ZnSe (zinc selenide) in F-43m, cubic, (110) antiphase boundary, with in-plane displacement from the ideal configuration, n-type, carrier density 10×10²⁰ cm⁻³; DFT-r2SCAN (remark: not checked against measurements); planar fault energy: 765 mJ/m²